## Na2RbAsO4 (I-42m, no. 121)
r²SCAN results
main component V_zz of the EFG tensor at O: 12.1 ×10²¹ V/m²
asymmetry parameter η of the O EFG tensor: 0.04
O NQCC (absolute value): 7.50 MHz
highest zero-field quadrupole resonance frequency of the O nuclei: 2.25 MHz

## Li4PbTiO6 (C2)
r²SCAN results
main component V_zz of the EFG tensor at Pb: 7.43 ×10²¹ V/m²
asymmetry parameter η of the Pb EFG tensor: 0.44
main component V_zz of the EFG tensor at Ti: 0.49 ×10²¹ V/m²
asymmetry parameter η of the Ti EFG tensor: 0.86
Ti NQCC (absolute value): 2.92 MHz
highest zero-field quadrupole resonance frequency of the Ti nuclei: 0.577 MHz

## K3In5Se8 (P422)
r2SCAN+rVV10 results
main component V_zz of the EFG tensor at Se: -21.6 ×10²¹ V/m²
asymmetry parameter η of the Se EFG tensor: 0.43

## Ba2SiSe2S2 (P2_1/m, no. 11)
r2SCAN+rVV10 results
main component V_zz of the EFG tensor at Si: -0.53 ×10²¹ V/m²
asymmetry parameter η of the Si EFG tensor: 0.48
main component V_zz of the EFG tensor at Se: 22.8 ×10²¹ V/m²
asymmetry parameter η of the Se EFG tensor: 0.13

## Pt3Pd4Zr (Immm, no. 71)
r²SCAN results
main component V_zz of the EFG tensor at Zr: 2.33 ×10²¹ V/m²
asymmetry parameter η of the Zr EFG tensor: 0.66
Zr NQCC (absolute value): 9.93 MHz
highest zero-field quadrupole resonance frequency of the Zr nuclei: 2.78 MHz

## CuNi2Ca (R3m, no. 160)
r²SCAN results
main component V_zz of the EFG tensor at Ca: -3.83 ×10²¹ V/m²
asymmetry parameter η of the Ca EFG tensor: 0.00
Ca NQCC (absolute value): 3.78 MHz
highest zero-field quadrupole resonance frequency of the Ca nuclei: 0.809 MHz
main component V_zz of the EFG tensor at Cu: 5.56 ×10²¹ V/m²
asymmetry parameter η of the Cu EFG tensor: 0.00

## C15H19NO3 (P2_1, no. 4)
r2SCAN+rVV10 results
main component V_zz of the EFG tensor at N: -10.7 ×10²¹ V/m²
asymmetry parameter η of the N EFG tensor: 0.03
N NQCC (absolute value): 5.30 MHz
highest zero-field quadrupole resonance frequency of the N nuclei: 4.01 MHz

## SrP2O6 (P-1)
r²SCAN results
main component V_zz of the EFG tensor at Sr: -5.27 ×10²¹ V/m²
asymmetry parameter η of the Sr EFG tensor: 0.66
Sr NQCC (absolute value): 38.8 MHz
highest zero-field quadrupole resonance frequency of the Sr nuclei: 6.24 MHz

## GaCr3N (P-4m2, no. 115)
r²SCAN results
main component V_zz of the EFG tensor at Ga: 0.70 ×10²¹ V/m²
asymmetry parameter η of the Ga EFG tensor: 0.00
Ga NQCC (absolute value): 2.90 MHz
highest zero-field quadrupole resonance frequency of the Ga nuclei: 1.45 MHz
main component V_zz of the EFG tensor at N: -0.61 ×10²¹ V/m²
asymmetry parameter η of the N EFG tensor: 0.00

## SnP3O9 (P-6c2, no. 188)
r²SCAN results
main component V_zz of the EFG tensor at Sn: -3.98 ×10²¹ V/m²
asymmetry parameter η of the Sn EFG tensor: 0.00
main component V_zz of the EFG tensor at P: 6.20 ×10²¹ V/m²
asymmetry parameter η of the P EFG tensor: 0.97

## CeAg2TeO6 (R-3)
r²SCAN results
main component V_zz of the EFG tensor at O: 10.2 ×10²¹ V/m²
asymmetry parameter η of the O EFG tensor: 0.32
O NQCC (absolute value): 6.32 MHz
highest zero-field quadrupole resonance frequency of the O nuclei: 1.86 MHz

## Ru2Y7Te2 (Imm2, no. 44)
r²SCAN results
main component V_zz of the EFG tensor at Ru: -7.39 ×10²¹ V/m²
asymmetry parameter η of the Ru EFG tensor: 0.99
Ru NQCC (absolute value): 82.2 MHz
highest zero-field quadrupole resonance frequency of the Ru nuclei: 21.8 MHz

## La6SiSb2S3 (C2/m, no. 12)
r2SCAN+rVV10 results
main component V_zz of the EFG tensor at Si: -0.40 ×10²¹ V/m²
asymmetry parameter η of the Si EFG tensor: 0.89
main component V_zz of the EFG tensor at Sb: 1.96 ×10²¹ V/m²
asymmetry parameter η of the Sb EFG tensor: 0.66
Sb NQCC (absolute value): 25.8 MHz
highest zero-field quadrupole resonance frequency of the Sb nuclei: 7.22 MHz

## Ni3AuZn2 (P4/mmm)
r²SCAN results
main component V_zz of the EFG tensor at Zn: 0.37 ×10²¹ V/m²
asymmetry parameter η of the Zn EFG tensor: 0.00
Zn NQCC (absolute value): 1.10 MHz
highest zero-field quadrupole resonance frequency of the Zn nuclei: 0.329 MHz

## GdKGeS4 (P2_1, no. 4)
r2SCAN+rVV10 results
main component V_zz of the EFG tensor at K: 0.87 ×10²¹ V/m²
asymmetry parameter η of the K EFG tensor: 0.27
K NQCC (absolute value): 1.27 MHz
highest zero-field quadrupole resonance frequency of the K nuclei: 0.641 MHz
main component V_zz of the EFG tensor at Gd: -7.85 ×10²¹ V/m²
asymmetry parameter η of the Gd EFG tensor: 0.65

## LiLa2WO6 (P21/c)
r2SCAN+U results
main component V_zz of the EFG tensor at Li: -0.052 ×10²¹ V/m²
asymmetry parameter η of the Li EFG tensor: 0.96
Li NQCC (absolute value): 0.051 MHz
highest zero-field quadrupole resonance frequency of the Li nuclei: 0.029 MHz
main component V_zz of the EFG tensor at La: -11.3 ×10²¹ V/m²
asymmetry parameter η of the La EFG tensor: 0.43